DFT results

According to PBEsol+D3(BJ), Cs2NaAlBr6 (Fm-3m) has an average electron effective mass of 0.34 mₑ.
At the SevenNet-0 (machine-learned potential) level, MgCu2SiS3Se (Cm, No. 8) shows a VRH shear modulus G of 21.75 GPa, a Young's modulus (Voigt–Reuss–Hill average) of 59.04 GPa, a VRH Poisson's ratio of 0.357, a polycrystalline P-wave velocity of 5.129 km s⁻¹, a polycrystalline transverse sound velocity of 2.417 km s⁻¹ and a Debye temperature ΘD from the average sound velocity of 299.5 K.
At the HSEsol level, IrNi2InB (P4/mmm) shows a lowest Γ-point phonon frequency excluding acoustic modes (imaginary reported as negative) of 91.72 1/cm.
According to optB86b-vdW, stannite Cu2CdSnSe4 (I-42m) (+4.5% uniaxial strain along [001]) has a calculated band gap of 0.0 eV. As measured, unstrained Cu2CdSnSe4 (stannite, I-42m) has a band gap of 0.94 eV (direct).